Simulation summary

[PBEsol on HSE06 geometries] 4H-SiC [P63mc], complex of a substitutional fluorine impurity at the carbon site and a substitutional scandium impurity at the silicon site, 4H polytype, charge +1, spin 1/2, on the hexagonal site of C and the quasi-cubic site of Si, about Cs symmetry, nucleus: C with 4 Si at 1.86 to 1.90 Å, 1.86 Å from the atom with the most spin, mean of 2 alike: isotropic ¹³C hyperfine coupling constant = 3.25 MHz, b(¹³C) (where A∥ = a + 2b) = 3.73 MHz, integrated spin magnetization in the atom's Voronoi volume = 0.037 electrons
[DFT-HSE06] C [Fd-3m], Ru on C's site, charge -1, spin 1/2, about C3v symmetry, nucleus: C with 4 C at 1.49 to 1.55 Å, 2.7 Å from the atom with the most spin, mean of 3 alike: isotropic ¹³C hyperfine coupling constant = 14.1 MHz, b(¹³C) (where A∥ = a + 2b) = 1.33 MHz, integrated spin magnetization in the atom's Voronoi volume = 0.019 electrons, s-projected spin magnetization within the atom's PAW sphere = 0.002 electrons, p-orbital spin population in the atom's PAW sphere = 0.004 electrons